Calculated properties

HSE06 on r2SCAN+rVV10 geometries run on free-standing HfO₂ slab (parent phase: polar orthorhombic Pca21, orientation: (101), cation layers: 8), polar axis c, with 1 × (O added as a peroxide) on each face per 36 Å² cell (remark: not checked against measurements; it may have no barrier to the lower form; only metastable; the k-mesh can miss a band edge) finished: ionisation energy (polarization's positive face) = 4.67 eV, electron affinity (polarization's positive face) = 1.68 eV, computed band gap (counting any surface states) = 3.0 eV
PBEsol ΔSCF on r2SCAN+rVV10 geometries run on adsorbate-free Ge(100) with buckled Ge-Ge dimers in a p(2×2) arrangement, C atom (bonded to H and 2 C; C-C 1.38 to 1.48 Å) of intact adsorbed Pt(MeCp)Me3, coverage 0.78 per nm² (remark: its lab check passed, but had no case like this; partly dissociated, with a bond stretched by over 18%; at best metastable, as a reacted form is lower; less sure, as electrons probably drifted into a level that the hole pulls down) finished: core-level C 1s binding energy (from the vacuum level of the adsorbate-free surface, calibrated to one measured line) = 289.19 eV
r2SCAN+rVV10 run on initially clean Cu₂O(111) with 9.7 adsorbed HCl molecules per nm², 1.24 nm² cell (remark: a rebuilt layer, which a real surface needn't reach) finished: mean Bader charge (added H bonded to 1 O) = 0.63 e, mean H-O bond length (added H bonded to 1 O) = 0.986 Å
r²SCAN run on As_Si at the coincidence-site interface between C54 TiSi₂(001) and TiN(111) terminated by N, one solute atom per 1.38 nm², matched at 7:19 surface cells, rotated by 4.2°, TiN strained by -3.1% and -3.6%, with a the shortest axis and c the longest (remark: this method missed its lab check; an idealized interface, with no sites tried inside the TiN; the host has moments that may be an artifact; the conductor would break within itself first; the fracture surfaces are metastable) finished: Rice-Wang change in the work of separation per solute atom (negative if embrittling) (solute on the TiSi2 fracture surface) = -1.24 eV, change in the work of separation per area (solute on the TiSi2 fracture surface) = -0.14 J/m²
r2SCAN on HSE06 geometries run on sapphire (alumina), Hf_Al–Zr_Al center, charge -1, spin 1/2, about C1 symmetry, nucleus: Al with 6 O at 1.82 to 1.99 Å, 3.23 Å from the atom with the most spin finished: quadrupole coupling eQVzz/h of ²⁷Al = -4.25 MHz, net spin on the atom (in its Voronoi cell) = 0.006 electrons
HSE run on a Si dangling bond (backed by three N) with added H near the interface of Si3N4 on the polar faces of Al0.25Ga0.75N, 1.0 Å into the amorphous Si3N4 from interface 2, the N face, (000-1), of Al0.25Ga0.75N against Si3N4 (remark: one site in one model; a lower structure may be missing; a form with H as a separate proton is probably lower; not checked against measurements) finished: binding energy (positive if bound) relative to interstitial H 5.7 Å into the amorphous Si3N4 (Fermi level at the VBM of Al0.25Ga0.75N) = -3.88 eV
DD-PBE0 on HSE06 geometries run on monoclinic gallium oxide, Al_Ga–Ti_Ga center, charge 0, spin 1/2, on the Ga site with 6 O at a mean 2.00 Å and the Ga site with 6 O at a mean 2.00 Å, about C1 symmetry, nucleus: Ti with 6 O at 1.96 to 2.15 Å, part of the defect and with the most spin (remark: transition-metal guests' couplings missed their lab check; the orbital term is left out, and may be large) finished: axial ⁴⁷Ti hyperfine coupling b (A∥ = a + 2b) = 17.3 MHz
HSE run on ZrSiO₄ (zirconium silicate) in #141, F_O center, charge 0, spin 1/2, about Cs symmetry, nucleus: Zr with 7 O at 2.12 to 2.34 Å, with the most spin (remark: hardly checked against measurements for such a metal; this charge is never the stable one; much of the isotropic part may be the PAW potential's error; the isotropic part is numerically unsure by about 3 MHz; the orbital term is left out, and may be large; the isotropic part lacks core polarization) finished: principal ⁹¹Zr hyperfine value (smallest in size) = 77.5 MHz, principal ⁹¹Zr hyperfine value (middle in size) = 114 MHz, principal ⁹¹Zr hyperfine value (largest in size) = 165 MHz
optB86b-vdW on r2SCAN geometries run on Ni₂Al₃ in #164, vacancy-assisted Ca migration, on Ni's site, paired with a vacancy of Ni (remark: not checked against measurements; an upper bound; activation energies built on it missed their lab check) finished: migration barrier (within the (001) plane) = 3.21 eV, upper bound on the migration barrier (in all three dimensions) = 3.47 eV, top of the highest hop in which the guest moves (above the lowest guest-vacancy pair) = 2.72 eV
PBE0-D3(BJ)/SMD//B3LYP-D4 run on aqueous-phase reaction in which H₂O₂ oxidizes the Si-H bond of a SiH(GeH₃)(OH)-H cluster used to model SiGe, 3 further explicit waters, etchant at 1 mol/L, multistep oxidation (remark: this method missed its lab check) finished: Gibbs energy barrier at 25 °C (largest rise from the reactants or any minimum reached first) = 106.2 kJ/mol, log10 of the Eyring rate per bond in s⁻¹ (25 °C, 1 mol/L of etchant) = -5.8
HISS run on H_i in a-In-Hf-Zn-O (In:Hf:Zn = 3:1:2), 145-atom sample no. 2 (remark: a learned potential made the glass; the activation energy is too high, to judge by measurements on In-Ga-Zn oxides) finished: long-range migration barrier from the deepest site (charge +1) = 1.31 eV
HSE06//r2SCAN+rVV10 run on HBr-adsorbed Si(100) (θ = 5.1 HBr/nm², clean starting surface: p(2×2), buckled dimers), removal of one surface atom as SiBr4(g), 1.18 nm² cell (remark: not checked against measurements; a rebuilt layer, which a real surface needn't reach; an upper bound) finished: removal energy (at the easiest site found, with any ligands taken from the surface) = 2.54 eV
HSE run on α-quartz silica in #154, S_O–Zr_Si center, charge -1, spin 1/2, about C1 symmetry, nucleus: Zr with 3 O at 1.97 to 2.00 Å and 1 S at 2.47 Å, part of the defect and with the most spin finished: net spin on the atom (in its Voronoi cell) = 0.646 electrons, net s spin on the atom (in its PAW sphere) = 0.075 electrons, net p spin on the atom (in its PAW sphere) = 0.001 electrons, net d spin on the atom (in its PAW sphere) = 0.385 electrons, net f spin on the atom (in its PAW sphere) = 0.001 electrons
optB86b-vdW on r2SCAN geometries run on NbC (niobium carbide) in #225, Agᵢ diffusion (remark: not checked against measurements) finished: migration barrier (in all three dimensions) = 3.36 eV, solution energy at the highest saddle (against bulk Ag) = 12.06 eV, energy of the true interstitial above the lowest form, where it takes a host atom's site = 1.51 eV, migration barrier as a true interstitial, never resting on a host atom's site = 1.85 eV
rev-vdW-DF2 run on bare Al(111) surface, ordered monolayer of the carboxylic acid C19H38O2 (R-COOH → RCOO* + ½ H2, R = octadecyl), 4.84 molecules per nm², 1 per cell (remark: not checked against measurements) finished: work function of the uncoated surface = 4.32 eV
HSE06 on r2SCAN geometries run on interstitial W atom in a-SiC:H with 42% H, mean over cells' lowest sites (remark: not checked against measurements; the glass is a bond-switching model; charge or spin leaves the guest in some cells; inside a band) finished: transition level above valence band (+3/+2) = -0.54 eV
LDA run on Mn at the Σ7 (321)[-111] symmetric tilt grain boundary in bcc Mo, substituting for Mo, 5.38 solute atoms per nm² (remark: the solute changed the boundary's structure; the functionals differ on the solute's moment) finished: magnetic moment of the Mn solute = 0.71 μB
r2SCAN on HSE06 geometries run on zinc-blende gallium arsenide, Ti_Ga center, charge 0, spin 1/2, about D2d symmetry, nucleus: As with 4 Ga at 2.45 to 2.46 Å, 6.18 Å from the atom with the most spin, mean of 4 alike (remark: the isotropic part lacks core polarization; in a test radical the isotropic part was over 25% off the all-electron value) finished: isotropic ⁷⁵As hyperfine coupling a = -3.07 MHz, axial ⁷⁵As hyperfine coupling b (A∥ = a + 2b) = -1.06 MHz
r²SCAN run on h-BN in P63/mmc, C on B's site next to interstitial H, at the measured lattice, charge 0, atom: C with 1 H at 1.09 Å and 3 N at 1.48 Å, part of the defect finished: Bader charge of C (ground state) = 1.04 e
r2SCAN+rVV10 run on monoclinic ZrO₂(1̄11) hydroxylated to 4.5 bridging OH/nm², reaction O-Zr(NMe2)3* → O-ZrH(NMe2)2* + MeN=CH2 (β-hydride elimination; following O-H* + Zr(NMe2)4 → O-Zr(NMe2)3* + HNMe2; the grafted Zr is bonded to two O of the surface), 1.33 nm² cell (remark: so low a frequency is only rough) finished: lower bound on the transition state's imaginary frequency = 180 cm-1
harmonic transition-state theory on rev-vdW-DF2 run on Rh(cod)(Cp)* → Rh(cyclo-CH₂CH₂CHCHCH₂CHCHCH)(Cp)* + H* step on Rh(100), cod: 1,5-cyclooctadiene (remark: this method missed its lab check on barriers) finished: log10 of the forward rate constant in s⁻¹ (200 °C) = 2.9, log10 of the forward rate constant in s⁻¹ (300 °C) = 4.6, log10 of the forward rate constant in s⁻¹ (400 °C) = 5.9, log10 of the reaction probability per collision from the gas (300 °C) = 0.0
HSE06 on r2SCAN+rVV10 geometries run on rock salt Al0.75Sc0.25N with As on 8.33% of the anion sites, stress-free, one quasi-random Al36Sc12N44As4 cell (remark: this method missed its lab check) finished: computed band gap (counting any defect levels) = 1.8 eV
LDA run on monoclinic (P21/c) HfO2 with Ba on 3.12% of the cation sites and Ta on 6.25% of the cation sites, stress-free, one quasi-random Hf29Ta2BaO64 cell (remark: not checked against measurements) finished: mean optical permittivity = 5.08
r2SCAN-D4/SMD//B3LYP-D4 run on aqueous cleavage of the Ge-Ge bond of Ge(OH)-Ge at a corner of a ten-atom cage cut from germanium and capped with H, as on a (111) face (a cluster model of germanium) by HF, 3 further explicit waters, etchant at 1 mol/L, an alternative to the lowest path found, direct path with no adduct (remark: this method missed its lab check; rough, as a constrained structure stands in for a saddle; ωB97M-V's barriers for Ge and SiGe are far above those from measured etch rates) finished: Gibbs energy barrier at 25 °C (largest rise from the reactants or any minimum reached first) = 127.3 kJ/mol